| Formula | Space group | System | Theory | Elastic constant C44 [GPa] | VRH Poisson's ratio | Longitudinal wave velocity of the polycrystalline aggregate [km s⁻¹] | S-wave velocity of the polycrystalline material [km s⁻¹] | Elastic Debye temperature θD [K] |
|---|---|---|---|---|---|---|---|---|
| SnPbSi6 | R3m | with the lattice vectors of SnGeSi6 | PET-MAD-S 1.6 (machine-learned potential) | 30.66 | 0.335 | 5.552 | 2.764 | 329.1 |